{"formula": "methylated amorphous SiO2 with 2.8 Si-CH3/nm² and 1.4 OH/nm² (model of SiOCH)", "case": "(1-ethyl-1,4-cyclohexadiene)(ethylbenzene)ruthenium adsorbed on a full inhibitor layer of butylphosphonic acid (bound by BuPO3H2 + OH* → PC4H10O3* + H2O; 0.7 per nm²), in-plane cell area 1.45 nm²", "xc": "transition-state theory on HSE06-D3(BJ)//r2SCAN+rVV10", "remark": "not checked against measurements; one patch of a glass that a learned potential made; the slab may have a lower form; with estimated vibrations", "Arrhenius activation energy of molecular desorption at 250 °C [eV]": 0.92, "decadic logarithm of the molecular desorption rate constant in s⁻¹ at 150 °C": 8.1, "decadic logarithm of the molecular desorption rate constant in s⁻¹ at 250 °C": 10.3, "decadic logarithm of the molecular desorption rate constant in s⁻¹ at 350 °C": 11.7}
{"formula": "clean W(110)", "case": "MoCl5 adsorbed on a full inhibitor layer of butyltrihydroxysilane (bound by Si(nBu)(OH)3 → SiC4H11O3* + ½ H2; 5.4 per nm²), in-plane cell area 1.48 nm²", "xc": "transition-state theory on rev-vdW-DF2//r2SCAN+rVV10", "remark": "not checked against measurements; each molecule is taken to wait as the bound ion; the adsorbed precursor is ionized, so this holds only at about one per cell; with estimated vibrations", "Arrhenius activation energy of molecular desorption at 400 °C [eV]": 1.44, "decadic logarithm of the molecular desorption rate constant in s⁻¹ at 250 °C": 3.0, "decadic logarithm of the molecular desorption rate constant in s⁻¹ at 400 °C": 6.1, "decadic logarithm of the molecular desorption rate constant in s⁻¹ at 550 °C": 8.0}
{"formula": "clean TiN(100) surface", "case": "bis(cyclopentadienyl)ruthenium adsorbed on a full inhibitor layer of ethanol (bound by EtOH → C2H5O* + ½ H2; 6.7 per nm²), less one molecule per cell,, in-plane cell area 1.78 nm²", "xc": "transition-state theory on rev-vdW-DF2//r2SCAN+rVV10", "remark": "not checked against measurements; its electronic state is in doubt; with estimated vibrations", "Arrhenius activation energy of molecular desorption at 250 °C [eV]": 0.50, "decadic logarithm of the molecular desorption rate constant in s⁻¹ at 150 °C": 10.3, "decadic logarithm of the molecular desorption rate constant in s⁻¹ at 250 °C": 11.5, "decadic logarithm of the molecular desorption rate constant in s⁻¹ at 350 °C": 12.2}
{"formula": "amorphous Al2O3 with 7.2 OH per nm²", "case": "pivalic acid adsorbed, 1.11 nm² cell", "xc": "transition-state theory on HSE06-D3(BJ)//r2SCAN+rVV10", "remark": "not checked against measurements; includes a surface proton's move; one patch of a glass that a learned potential made; the slab has a lower form", "Arrhenius activation energy of molecular desorption at 250 °C [eV]": 1.50, "decadic logarithm of the molecular desorption rate constant in s⁻¹ at 150 °C": 0.6, "decadic logarithm of the molecular desorption rate constant in s⁻¹ at 250 °C": 4.1, "decadic logarithm of the molecular desorption rate constant in s⁻¹ at 350 °C": 6.4, "decadic logarithm of the molecular desorption rate constant in s⁻¹ at 450 °C": 8.0}